When Li2SrTiO4 in Ama2, orthorhombic is calculated with r²SCAN, the net moment is 0.00 μB per atom.
When Li3N (lithium nitride) in Fm-3m, cubic is calculated with r2SCAN+rVV10, the net moment is 0.00 μB per atom.
We ran r²SCAN on Ca2H(BH4)3 in P1, triclinic and found that its net moment is 0.00 μB per atom.
When NiMo2O7 in P21 is calculated with PBE, the net moment is 0.00 μB per atom.
When KBiS2 (potassium bismuth sulfide) in Fd-3m, cubic is calculated with PBE, the net moment is 0.00 μB per atom.
When Y4Mg2Se3S5 in R3m, rhombohedral is calculated with r²SCAN, the net moment is 0.00 μB per atom.
We ran r²SCAN on U2GeO2 in P-3m1, trigonal and found that its net moment is 0.00 μB per atom.
When matlockite (PbClF) in P4/nmm is calculated with PBE0, the net moment is 0.00 μB per atom.
When GdSBr in P21/c, monoclinic is calculated with r²SCAN, the net moment is 0.00 μB per atom.
We ran r²SCAN on PdF4 (palladium tetrafluoride) in Cmce, orthorhombic and found that its net moment is 0.05 μB per atom.
When Ti2NiZnC2 in P4mm, tetragonal is calculated with r²SCAN, the net moment is 0.00 μB per atom.
When GdAg2Si2 in I4/mmm, tetragonal is calculated with r²SCAN, the net moment is 0.00 μB per atom.
We ran PBE on Pt13Ga5 in C2/m, monoclinic and found that its net moment is 0.00 μB per atom.
We ran HSE06 on AgInAl2Te5 in P1, triclinic and found that its net moment is 0.00 μB per atom.
When Ba2LaNbO6 in C2/m, monoclinic is calculated with PBE, the net moment is 0.00 μB per atom.
We ran r²SCAN on Fe2CrS4 in Imma, orthorhombic and found that its net moment is 0.36 μB per atom.
When BaSr3CaO5 in I4mm, tetragonal is calculated with r2SCAN+rVV10, the net moment is 0.00 μB per atom.
When Re2Rh2Ir in R3m, rhombohedral is calculated with r²SCAN, the net moment is 0.00 μB per atom.
When LiCuSe in Pnma, orthorhombic is calculated with r²SCAN, the net moment is 0.00 μB per atom.
We ran r²SCAN on Os2Si3 (osmium sesquisilicide) in P-3m1, trigonal and found that its net moment is 0.00 μB per atom.
We ran PBE on NaBF4 (sodium fluoborate) in I-42m, tetragonal and found that its net moment is 0.00 μB per atom.
We ran r²SCAN on FeTlAs in P-1, triclinic and found that its net moment is 0.00 μB per atom.
When NaAl(CO3)2 in P-31c is calculated with r²SCAN, the net moment is 0.00 μB per atom.
When TlCrF4 in P4/mmm, tetragonal is calculated with r²SCAN, the net moment is 0.00 μB per atom.
When Ba4Bi2S in P21/c, monoclinic is calculated with PBE, the net moment is 0.00 μB per atom.
When ReRu3Pt2 in P-62m is calculated with PBE, the net moment is 0.00 μB per atom.
When cubic BaSnO3 in Pm-3m is calculated with HSE06, the net moment is 0.00 μB per atom.
When V3PTe3 in P63/m, hexagonal is calculated with r²SCAN, the net moment is 0.00 μB per atom.
When LiNi3Fe2O8 in R-3m, rhombohedral is calculated with r2SCAN+U, the net moment is 0.00 μB per atom.
We ran PBE on HfS2 in P-3m1 and found that its net moment is 0.00 μB per atom.
We ran r²SCAN on BiCu3Co4O12 in Im-3, cubic and found that its net moment is 0.00 μB per atom.
When VCo2IrH in P42/mmc is calculated with r²SCAN, the net moment is 0.18 μB per atom.